First-principles data

When an inhibitor layer of butanal (bound by butanal → C4H8O*) on amorphous Al2O3 film surface with an areal OH density of 7.2/nm² (inhibitor coverage 0.9 nm⁻² (molecules), 1.11 nm² cell) is calculated with r2SCAN+rVV10 (remark: one patch of a glass that a learned potential made; the slab has a lower form; this layer may not form), the highest occupied state of the slab referenced to the vacuum level is -6.06 eV and the E_LUMO of the slab relative to E_vac is -1.91 eV. We ran r2SCAN+rVV10 on the reaction N-H* + InMe3 → N-InMe2* + CH4 (first ligand exchange) on α-cristobalite SiO2(101) with 4.9 NH2 per nm² (1.63 nm² cell) (remark: the surface is metastable, as it has a lower form) and found that its highest occupied orbital energy E_HOMO of the reacted slab (vacuum level at zero, any gaseous product desorbed) is -5.42 eV, its lowest unoccupied energy level of the product slab with respect to vacuum, without any gaseous by-product is -0.88 eV and its post-step minus pre-step surface dipole moment per cell (outward positive, any released gas excluded) is -0.25 e Å. We ran r2SCAN+rVV10 on the etch step (*Si)3Si(CH3) + H2O(g) → (*Si)2Si(CH3)(OH) + *SiH (H2O breaking the Si-Si back bond) on Si(111), with one CH3 on each top Si atom (1.15 nm² cell) (remark: its k-points omit Γ, so the gap may be too wide) and found that its vacuum-referenced highest occupied eigenvalue of the slab prior to the step is -4.10 eV and its vacuum-aligned LUMO level of the starting slab is -2.71 eV. We ran r2SCAN+rVV10 on amorphous HfO2 with 6.7 OH per nm², after replacing 3.3 OH per nm² by Cl (1.20 nm² cell) (remark: a rebuilt layer, which a real surface needn't reach; one patch of a glass that a learned potential made) and found that its E_VBM − E_vac of the slab is -7.10 eV and its conduction band edge position of the slab vs. vacuum is -2.88 eV. When the etch step (*Ge)2(*GeH)GeH + H2O(g) + H2O(g) → (*Ge)(*GeH)GeH(OH) + *GeH + H2O(g) (H2O breaking the Ge-Ge back bond, with a second H2O as the proton's relay) on hydrogen-passivated Ge(100)-2×1 surface with one hydrogen atom on each dimer atom (cell area 1.28 nm²) is calculated with r2SCAN+rVV10 (remark: its k-points omit Γ, so the gap may be too wide), the vacuum-referenced highest occupied eigenvalue of the slab prior to the step is -4.93 eV, the vacuum-aligned LUMO level of the starting slab is -3.54 eV and the highest occupied orbital energy ε_HOMO of the slab relative to E_vac (post-step, any volatile product removed) is -5.25 eV. When a full inhibitor layer of (dimethylamino)trimethylsilane (bound by SiMe3(NMe2) + H* → SiC3H9* + C2H7N) on amorphous InGaZnO4 film surface with an areal OH density of 6.9/nm² (inhibitor coverage 3.4 nm⁻² (molecules), 1.16 nm² cell) is calculated with r2SCAN+rVV10 (remark: one patch of a glass that a learned potential made; the slab has a lower form), the highest occupied state of the slab referenced to the vacuum level is -5.84 eV and the E_LUMO of the slab relative to E_vac is -3.94 eV. When the etch step (*N)2(*NH)HfF + HF(g) + H2O(g) → (*N)2HfF2···*NH2 + H2O(g) (HF adding across the Hf-N back bond (to *NH), with H2O as the proton's relay; Hf in place of the reacting Si atom; the site also has a dative bond to *NH) on β-Si3N4(0001) with NH2 and NH coverages of 6.0 and 6.0 nm⁻² (cell area 1.50 nm²) is calculated with r2SCAN+rVV10, the vacuum-referenced highest occupied eigenvalue of the slab prior to the step is -4.55 eV, the vacuum-aligned LUMO level of the starting slab is -0.70 eV, the highest occupied orbital energy ε_HOMO of the slab relative to E_vac (post-step, any volatile product removed) is -4.73 eV and the vacuum-aligned lowest unoccupied level of the product slab, free of gaseous products is -0.74 eV. When the etch step (*Ge)2(*GeCl)SiCl + HCl(g) → (*Ge)2SiCl2 + *GeHCl (HCl breaking the Si-Ge dimer bond) on (2×1) Si0.5Ge0.5(100) with one chlorine atom chemisorbed on each atom of the surface dimers (at the silicon atom that originally has one 2.04 Å Si-Cl bond and 2.38, 2.39 and 2.46 Å Si-Ge bonds, losing the 2.46 Å bond, 1.22 nm² per cell) is calculated with r2SCAN+rVV10 (remark: its k-points omit Γ, so the gap may be too wide; one random arrangement of the alloy), the vacuum-referenced highest occupied eigenvalue of the slab prior to the step is -6.30 eV and the vacuum-aligned LUMO level of the starting slab is -4.82 eV. When the etch step *AlF + *NH + HF(g) → *AlF-F + *NH-H (HF splitting its H-F bond over AlF and NH) on AlN(10-10) with all outermost Al and N atoms singly capped by F and H respectively (cell area 0.93 nm²) is calculated with r2SCAN+rVV10, the vacuum-referenced highest occupied eigenvalue of the slab prior to the step is -8.55 eV, the vacuum-aligned LUMO level of the starting slab is -3.28 eV and the difference in outward supercell dipole between the transition state and the starting surface (TS minus surface) is -0.04 e Å. We ran HSE06//r2SCAN+rVV10 on Cl/GaAs(110) with 3.0 Cl atoms nm⁻² adsorbed on the originally clean surface (1.35 nm² supercell) (remark: a rebuilt layer, which a real surface needn't reach; r2SCAN+rVV10 missed its lab check on level shifts) and found that its E_VBM − E_vac of the slab is -6.03 eV and its conduction band edge position of the slab vs. vacuum is -4.43 eV. We ran r2SCAN+rVV10 on the etch step (*NH)2(*O)Si(OH) + HCl(g) → (*NH)2(*O)SiCl + H2O(g) (HCl replacing OH) on amorphous Si2N2O terminated with 1.7 NH2, 3.4 OH and 3.4 NH groups per nm² (at the Si atom initially bonded to two O (1.62, 1.66 Å) and two N (1.70, 1.73 Å), 1.62 Å bond cleaved, 1.18 nm² surface cell) (remark: one patch of a glass that a learned potential made; one site of one small amorphous model; the surface is metastable, as it has a lower form) and found that its vacuum-referenced highest occupied eigenvalue of the slab prior to the step is -5.58 eV, its vacuum-aligned LUMO level of the starting slab is -1.14 eV, its difference in outward supercell dipole between the transition state and the starting surface (TS minus surface) is 0.04 e Å and its net charge on the reacting Si atom at the transition state from Hirshfeld population analysis is 0.52 e. When a neutral In atom on Al's site in AlN(11-20) (clean surface) (cell area 1.07 nm²) is calculated with r2SCAN+rVV10 (remark: its k-points omit Γ, so the gap may be too wide), the highest occupied level of the slab (with In in the top atomic layer, relative to vacuum) is -5.93 eV, the lowest unoccupied level of the slab (with In in the top atomic layer, relative to vacuum) is -3.05 eV, the highest occupied level of the slab (with In in the second atomic layer, relative to vacuum) is -6.11 eV and the lowest unoccupied level of the slab (with In in the second atomic layer, relative to vacuum) is -2.25 eV.